Simulation summary

Within LDA, Ba2PdNiSb2 (space group P-6m2, no. 187) is found to have a DOS within ~0.2 eV of EF of 0.917 states/eV per atom and a largest on-site spin moment of 0.000 μ_B.